Crystal; Symmetry; System; Method; Remark; Result
BaSrAl4S4Se4; C222; -; PET-OMat-S+D3(BJ) (machine-learned potential); -; "transverse speed of sound in a polycrystal 2.419 km/s; elastic Debye temperature 270.9 K"
PbGe7; I-42m; -; PET-OMat-S (machine-learned potential); -; bulk modulus 50 GPa
Zn4STe3; C2/m; -; DFT-PBEsol; -; density of states within about 0.2 eV of the Fermi level 0.343 states/eV per atom
ErSBr; Pmmn; -; rVV10; -; magnetic moment 1.0 μB per atom
TiSi2C3; P3m1; P = 15 GPa; GW (G0W0 from PBE); -; calculated band gap 1.7 eV
Ni4MgSb; C2/m; -; DFT-HSE06; -; calculated band gap 0.0 eV
Cu2O; P43212; -; HSEsol; doubtful: it includes the strain energy of another functional's geometry; energy relative to the Pn-3m structure 143.7 meV/atom
KLiSe6At2; R3; -; DFT-r2SCAN; -; hole mass (harmonic mean over directions) 0.622 m_e
LaCN2F; Cmcm; -; DFT-PBEsol; -; calculated smallest direct gap 2.596 eV
TiIr2Al; Fm-3m; -; SOGGA; -; lowest optical phonon at the zone centre (negative if imaginary) 69.94 cm⁻¹
TaMo5; P-1; -; PET-MAD-S 1.6 (machine-learned potential); -; volume 16 Å³ per atom
Ru2CoCu; R-3m; -; DFT-r2SCAN; -; "density 10.71 g/cm³; mean distance to the nearest neighbour 2.575 Å; lattice constant a 2.619 Å; lattice constant c 25.44 Å; mean distance from the Co site to its 12 nearest neighbours 2.590 Å"